Simulation summary

Crystal & Space group & Method & Bulk modulus [GPa] \\
\hline
rhombohedral CN₃Zr₆ & R3 & r²SCAN & 199 \\
KAu3Sn3 & Pmmn & r²SCAN & 60 \\
orthorhombic LaPd & Cmcm & r²SCAN & 70 \\
M-YTaO4 & C2/c & r²SCAN & 163 \\